First-principles data

According to ωB97M(2)//PBE0-D3(BJ), gaseous MoCl4 (10 Pa in 100 Pa of N2) (remark: not checked against measurements; a ground state's spin is unsure) has a log10 of the equilibrium fraction of formula units that are monomers (100 °C) of 0.0, a log10 of the equilibrium fraction of formula units that are monomers (200 °C) of 0.0, a log10 of the equilibrium fraction of formula units that are monomers (300 °C) of 0.0 and a log10 of the equilibrium fraction of formula units that are monomers (400 °C) of 0.0. At the PBE0-D3(BJ) level, gaseous Ru(CO)4 (10 Pa in N2 diluent (100 Pa)) (remark: not checked against measurements) shows a log10 of the equilibrium fraction of formula units that are monomers (100 °C) of -7.5, a log10 of the equilibrium fraction of formula units that are monomers (200 °C) of -3.9, a log10 of the equilibrium fraction of formula units that are monomers (300 °C) of -1.5 and a log10 of the equilibrium fraction of formula units that are monomers (400 °C) of 0.0. At the PBE0-D3(BJ) level, gaseous MoO2F2 (10 Pa in N2 diluent (100 Pa)) (remark: not checked against measurements) shows a log10 of the equilibrium fraction of formula units that are monomers (100 °C) of 0.0, a log10 of the equilibrium fraction of formula units that are monomers (200 °C) of 0.0, a log10 of the equilibrium fraction of formula units that are monomers (300 °C) of 0.0 and a log10 of the equilibrium fraction of formula units that are monomers (400 °C) of 0.0. According to ωB97M-V//PBE0-D3(BJ), gaseous AlH(CH3)2 (10 Pa in N2 diluent (100 Pa)) (remark: not checked against measurements) has a log10 of the equilibrium fraction of formula units that are monomers (100 °C) of -3.0, a log10 of the equilibrium fraction of formula units that are monomers (200 °C) of -0.9, a log10 of the equilibrium fraction of formula units that are monomers (300 °C) of 0.0 and a log10 of the equilibrium fraction of formula units that are monomers (400 °C) of 0.0. At the PBE0-D3(BJ) level, gaseous Cu(iPr-amd) (10 Pa in 100 Pa of N2, iPr-amd: N,N'-diisopropylacetamidinate) (remark: not checked against measurements) shows a log10 of the equilibrium fraction of formula units that are monomers (100 °C) of -20.6, a log10 of the equilibrium fraction of formula units that are monomers (200 °C) of -14.5, a log10 of the equilibrium fraction of formula units that are monomers (300 °C) of -10.6 and a log10 of the equilibrium fraction of formula units that are monomers (400 °C) of -7.8. At the r2SCAN-D4//PBE0-D3(BJ) level, gaseous TiBr4 (10 Pa in N2 diluent (100 Pa)) (remark: not checked against measurements) shows a log10 of the equilibrium fraction of formula units that are monomers (100 °C) of 0.0, a log10 of the equilibrium fraction of formula units that are monomers (200 °C) of 0.0, a log10 of the equilibrium fraction of formula units that are monomers (300 °C) of 0.0 and a log10 of the equilibrium fraction of formula units that are monomers (400 °C) of 0.0. According to CCSD(T)//PBE0-D3(BJ), gaseous WCl5 (10 Pa in N2 diluent (100 Pa)) (remark: not checked against measurements; spin-orbit coupling is treated only roughly; a ground state's spin is unsure) has a log10 of the equilibrium fraction of formula units that are monomers (100 °C) of 0.0, a log10 of the equilibrium fraction of formula units that are monomers (200 °C) of 0.0, a log10 of the equilibrium fraction of formula units that are monomers (300 °C) of 0.0 and a log10 of the equilibrium fraction of formula units that are monomers (400 °C) of 0.0. At the ωB97M(2)//PBE0-D3(BJ) level, gaseous MoO2Br2 (10 Pa in N2 diluent (100 Pa)) (remark: not checked against measurements) shows a log10 of the equilibrium fraction of formula units that are monomers (100 °C) of 0.0, a log10 of the equilibrium fraction of formula units that are monomers (200 °C) of 0.0, a log10 of the equilibrium fraction of formula units that are monomers (300 °C) of 0.0 and a log10 of the equilibrium fraction of formula units that are monomers (400 °C) of 0.0.